Calculated properties

crystal, symmetry, system, method, remark, surface energy γ [J/m2]
Ti2CSb, P63/mmc, "(10-10) surface, 13.9 Å film", DFT-LDA, doubtful: it includes the strain energy of another functional's geometry, 2.53